Compound, Space group, System, Functional, Remark, Formation energy [eV]
Sr8ZnBi5, "I-4, No. 82", "neutral native bismuth interstitial, supercell size: 28 atoms, reference: pure elements", DFT-r2SCAN, doubtful: a label or description may not fit the structure that was computed, -2.14
In7GaP2As6, "Pmm2, No. 25", "neutral arsenic vacancy defect (site 3 of 4), supercell size: 32 atoms, reference: pure elements", DFT-HSE06, doubtful: it includes the strain energy of another functional's geometry, 2.98
Hf4NbCN4, "R3m, No. 160", "neutral hafnium vacancy defect (site 4 of 4), supercell size: 30 atoms, reference: pure elements", DFT-HSE06, doubtful: it includes the strain energy of another functional's geometry, 1.79
In5Al3P3As5, Pm, "neutral As-on-P antisite (next to 4 In), 32-atom cell, from the pure elements", AM05, doubtful: it includes the strain energy of another functional's geometry, 0.11
Ta3Mo5, Cmmm, "neutral Mo-on-Ta antisite (site 2 of 2), 32-atom cell, Mo-rich", DFT-r2SCAN, -, -0.14
InGa3As2Sb2, "C2, No. 5", "neutral indium vacancy defect, supercell size: 32 atoms, reference: pure elements", DFT-r2SCAN, -, 2.88
HfCoAs, "Pnma, No. 62", "neutral hydrogen interstitial, supercell size: 24 atoms, reference: pure elements", DFT-r2SCAN, -, 0.58
Ga2Al5P4As3, "P1, No. 1", "neutral hydrogen interstitial, supercell size: 28 atoms, reference: pure elements", vdW-DF2, doubtful: it includes the strain energy of another functional's geometry, 2.26
HfZrS2Te2, -, "neutral S vacancy in a sheet, 36-atom cell, from the pure elements", DFT-r2SCAN, -, 3.33
Mg2Zr2Ti, I4/mmm, "neutral Mg vacancy, 65-atom cell, from the pure elements", DFT-HSE06, doubtful: it includes the strain energy of another functional's geometry, 1.42
CaPt6B2, P-31m, "neutral B vacancy, 27-atom cell, from the pure elements", PET-MAD-S 1.6 (machine-learned potential), -, 2.29
Sc4BiSb2, "I-42d, No. 122", "neutral bismuth vacancy defect, supercell size: 28 atoms, reference: pure elements", PET-OMat-S (machine-learned potential), -, 2.80
KGeO6I, P312, "neutral O vacancy, 27-atom cell, from the pure elements", TPSS, doubtful: it includes the strain energy of another functional's geometry, 1.43
Pb8SSe6Te, "Cmmm, No. 65", "neutral lead vacancy defect (next to 1 S and 5 Se), supercell size: 32 atoms, reference: pure elements", DFT (LDA), doubtful: it includes the strain energy of another functional's geometry, 2.55
Ru2FeAl, "P4/mmm, No. 123", "neutral iron-on-aluminum antisite defect, supercell size: 32 atoms, reference: pure elements", DFT-PBEsol, -, 1.90
Mg2Cd3SSe4, "Cm, No. 8", "neutral selenium vacancy defect (site 2 of 4), supercell size: 30 atoms, reference: pure elements", DFT-r2SCAN, -, 2.97
SnSb11, "P3m1, No. 156", "neutral native antimony interstitial, 48-atom simulation cell, Sb-rich chemical potentials", MS-PBEl, doubtful: it includes the strain energy of another functional's geometry, 1.75
UBiTe, "P4/nmm, No. 129", "neutral tellurium vacancy defect, supercell size: 24 atoms, reference: pure elements", MACE-MPA-0 (machine-learned potential), -, 3.51
Ta2Mn3Ge, "R-3m, No. 166", "neutral manganese vacancy defect, supercell size: 24 atoms, reference: pure elements", DFT-r2SCAN, -, 2.39
Ca2Mg3Au2Ga, "Cm, No. 8", "neutral magnesium vacancy defect (next to 3 Au, 5 Ca and 4 Mg), supercell size: 48 atoms, reference: pure elements", DFT-r2SCAN, -, 1.36
K2Te5, "C2/m, No. 12", "neutral potassium vacancy defect, 28-atom simulation cell, K-rich chemical potentials", DFT-HSE06, doubtful: it includes the strain energy of another functional's geometry, 2.79
Sr3PdGa3, "P-1, No. 2", "neutral gallium vacancy defect (next to 1 Ga and 1 Pd), supercell size: 28 atoms, reference: pure elements", PET-OMAD-S (machine-learned potential), -, 1.07
Cd4HgZnSe6, "P3m1, No. 156", "neutral cadmium-on-mercury antisite defect, supercell size: 48 atoms, reference: pure elements", AM05, doubtful: it includes the strain energy of another functional's geometry, -0.45
NaIn2GaI4, "P2/m, No. 10", "neutral iodine vacancy defect (next to 1 Ga, 3 In and 2 Na), supercell size: 32 atoms, reference: pure elements", DFT-PBEsol, -, 2.76